We ran r2SCAN+rVV10 on a surface O atom (bonded to 3 Hf, and to Si of the adsorbate; 0.9 Å below the adsorbate-free surface's top heavy atom) beside intact adsorbed SiBr4 on hydroxylated m-HfO2(-111) with terminal and bridging OH coverages of 2.3 and 2.3 nm⁻² (0.76 nm⁻² coverage) (remark: partly dissociated, with a bond stretched by over 18%; at best metastable, as a reacted form is lower) and found that its O-Hf bond length (min) is 2.20 angstrom, its max. O-Hf bond distance is 2.58 angstrom and its distance from surface O to the bonded Si atom of the adsorbate is 1.75 angstrom.